rev-vdW-DF2 run on Po6Bi5AsSe3 (space group Cm, no. 8) finished: ΔE_mix vs. R-3m Po2As2Se and R-3m Po2Bi2Se = 7.345 meV per atom